Simulation summary

crystal & case & method & remark & energy cost of removal at the easiest site found, with any ligands abstracted from the surface [eV] \\
\hline
HBr-covered GaAs(110) (0.7 HBr/nm², initially bare) & removal of one surface atom as GaBr(g), cell area 1.35 nm² & HSE06//r2SCAN+rVV10 & not checked against measurements; an upper bound & 2.41 \\
Ge(100)-(2×1) with singly Cl-capped dimer atoms and 0.8 O/nm² adsorbed & removal of one surface atom as GeCl(g), cell area 1.28 nm² & HSE06//r2SCAN+rVV10 & not checked against measurements; a rebuilt layer, which a real surface needn't reach; an upper bound & 4.02 \\
HF-loaded (2.0 per nm²) GaN(10-10) with one F bound to each top Ga and one H bound to each top N & removal of one surface atom as NH3(g), cell area 0.99 nm² & rev-vdW-DF2//r2SCAN+rVV10 & not checked against measurements; an upper bound & 2.56 \\
4H-SiC(0001) (top Si atoms each bonded to one H) after replacing 6.1 H/nm² with Cl & removal of one surface atom as SiCl(g), cell area 0.98 nm² & HSE06//r2SCAN+rVV10 & not checked against measurements; an upper bound; on the hexagonally stacked one of this polytype's two terraces & 9.01 \\
initially bare W(110), after adsorbing 4.7 S per nm² & removal of one surface atom as W(g), 0.85 nm² cell & r2SCAN+rVV10 & not checked against measurements; an upper bound & 9.51 \\
HBr/β-Si3N4(10-10) (4.5 molecules nm⁻² adsorbed on the clean surface) & removal of one surface atom as NH3(g), cell area 1.32 nm² & r2SCAN+rVV10 & not checked against measurements; a rebuilt layer, which a real surface needn't reach; an upper bound & 6.97 \\
F-covered AlN(0001) having three F atoms for each four uppermost Al, at an adsorbed HF coverage of 6.0 nm⁻² & removal of one surface atom as NH3(g), cell area 1.00 nm² & r2SCAN+rVV10 & not checked against measurements; a rebuilt layer, which a real surface needn't reach; an upper bound; the polar slab has an unscreened field & 2.33 \\
non-crystalline Si2N2O with surface densities of 1.7 NH2, 3.4 OH and 3.4 NH per nm², after adsorbing 5.1 HF per nm² & removal of one surface atom as H2O(g), cell area 1.18 nm² & HSE06//r2SCAN+rVV10 & not checked against measurements; a rebuilt layer, which a real surface needn't reach; an upper bound; one patch of a glass that a learned potential made; the starting surface has a lower form & 1.00 \\
initially bare Ru(10-10), after adsorbing 17.4 F per nm² & removal of one surface atom as RuF5(g), 0.92 nm² cell & rev-vdW-DF2//r2SCAN+rVV10 & not checked against measurements; a rebuilt layer, which a real surface needn't reach; an upper bound; its electronic state is in doubt; r2SCAN+rVV10's magnetism here may be an artefact & 1.62 \\
C54-TiSi2(001), restructured from the clean surface, after adsorbing 11.5 O per nm² & removal of one surface atom as SiO(g), cell area 1.57 nm² & rev-vdW-DF2//r2SCAN+rVV10 & not checked against measurements; a rebuilt layer, which a real surface needn't reach; an upper bound; r2SCAN+rVV10's magnetism here may be an artefact & 4.15 \\
initially clean α-Al2O3(0001) surface with 10.2 O atoms per nm² each replaced by 2 F & removal of one surface atom as AlF3(g), cell area 1.37 nm² & r2SCAN+rVV10 & not checked against measurements; a rebuilt layer, which a real surface needn't reach; an upper bound & 3.90 \\
9.8 Br atoms nm⁻² on initially bare Si0.5Ge0.5(100) with p(2×2) buckled dimers & removal of one surface atom as GeBr(g), cell area 1.23 nm² & r2SCAN+rVV10 & not checked against measurements; a rebuilt layer, which a real surface needn't reach; an upper bound; one random arrangement of the alloy & 4.57 \\
initially bare tetragonal SrTiO3(001), SrO-ended, after adsorbing 14.9 HF per nm² & removal of one surface atom as SrF2(g), 1.21 nm² cell & r2SCAN+rVV10 & not checked against measurements; a rebuilt layer, which a real surface needn't reach; an upper bound & 4.70 \\
F-modified m-HfO2(001) with 7.6 nm⁻² bridge-bonded F, after 2:1 F-for-O substitution of 1.9 O nm⁻² & removal of one surface atom as HfF4(g), cell area 1.05 nm² & r2SCAN+rVV10 & not checked against measurements; a rebuilt layer, which a real surface needn't reach; an upper bound; the starting surface has a lower form & 5.33 \\
pristine rutile GeO2(110) after adsorption of 8.4 HF/nm² & removal of one surface atom as GeF4(g), cell area 1.07 nm² & RPBE//r2SCAN+rVV10 & not checked against measurements; an upper bound; sensitive to the slab's thickness & 0.67 \\
I/Si(100), coverage 10.2 I nm⁻², adsorbed on the clean p(2×2) buckled-dimer reconstruction & removal of one surface atom as SiI3(g), cell area 1.18 nm² & HSE06//r2SCAN+rVV10 & not checked against measurements; a rebuilt layer, which a real surface needn't reach; an upper bound & 1.05 \\
initially clean ZrN(100) after adsorption of 14.3 Cl atoms per nm² & removal of one surface atom as ZrCl4(g), cell area 0.84 nm² & rev-vdW-DF2//r2SCAN+rVV10 & not checked against measurements; a rebuilt layer, which a real surface needn't reach; an upper bound; its electronic state is in doubt; the slab may be too thin; this coverage is unstable against its neighbours, or a lower structure was missed & 1.54 \\
CoSi2(111) (Si/Co/Si trilayer termination) + 16.4 Br/nm² (adsorbed on the bare surface) & removal of one surface atom as SiBr4(g), cell area 1.10 nm² & RPBE//r2SCAN+rVV10 & not checked against measurements; a rebuilt layer, which a real surface needn't reach; an upper bound; r2SCAN+rVV10's magnetism here may be an artefact & -1.89 \\
initially clean In0.5Ga0.5As(110) after adsorption of 8.2 Cl atoms per nm² & removal of one surface atom as InCl3(g), cell area 1.46 nm² & r2SCAN+rVV10 & not checked against measurements; a rebuilt layer, which a real surface needn't reach; an upper bound; the alloy is an ordered stand-in & 2.67 \\
Nb(110) surface carrying 3.3 adsorbed iodine atoms per nm², with no termination before adsorption & removal of one surface atom as NbI3(g), cell area 0.92 nm² & RPBE//r2SCAN+rVV10 & not checked against measurements; an upper bound & 7.79 \\
initially bare cubic TaN(100), after adsorbing 7.8 H per nm² & removal of one surface atom as NH3(g), 0.77 nm² cell & r2SCAN+rVV10 & not checked against measurements; a rebuilt layer, which a real surface needn't reach; an upper bound; r2SCAN+rVV10's magnetism here may be an artefact; the starting surface has a lower form & 3.16 \\
initially bare Ir(100), after adsorbing 3.4 O per nm² & removal of one surface atom as IrO2(g), 1.18 nm² cell & rev-vdW-DF2//r2SCAN+rVV10 & not checked against measurements; an upper bound & 6.58 \\
initially clean anatase TiO2(001) after substitution of 5.5 O atoms per nm², each by 2 Br & removal of one surface atom as TiBr4(g), cell area 1.28 nm² & HSE06//r2SCAN+rVV10 & not checked against measurements; a rebuilt layer, which a real surface needn't reach; an upper bound; the starting surface has a lower form & -0.37 \\
initially bare α-quartz SiO2(0001), closed by siloxane bridges, after adsorbing 2.8 HBr per nm² & removal of one surface atom as H2O(g), 1.44 nm² cell & HSE06//r2SCAN+rVV10 & not checked against measurements; a rebuilt layer, which a real surface needn't reach; an upper bound & 1.22 \\